DFT results

1. Pb2US4Br [C2/m, No. 12]: r²SCAN+rVV10 volume 26.3 Å³ per atom
2. Mg2Pd5Sb [Pbam, No. 55]: DFT (r2SCAN) volume 15.9 Å³ per atom